ωB97X-D3(BJ) run on the transition state of the gas-phase protolysis MoHCl3 + H2 → MoH2Cl2 + HCl, triplet path finished: length of the developing hydrogen–chlorine bond = 1.48 Å, Mayer's bond order for the nascent hydrogen-chlorine bond = 0.53
HISS run on diamond cubic Si (Fd-3m), Pt on Si's site next to Se on Si's site, net spin 1 μB at charge +1 and 2 μB at charge 0 (remark: the spin is unsure; such values missed their lab check) finished: reorganization energy in charge state +1, from the optimized geometry of charge state 0 = 0.15 eV, S (q = +1, from the q = 0 geometry) = 6.7, effective vibrational quantum ħΩ at charge +1 along the generalized coordinate Q between charge states +1 and 0 = 22 meV, reorganization energy in charge state 0, from the optimized geometry of charge state +1 = 0.14 eV, S (q = 0, from the q = +1 geometry) = 6.5, effective vibrational quantum ħΩ at charge 0 along the generalized coordinate Q between charge states +1 and 0 = 21 meV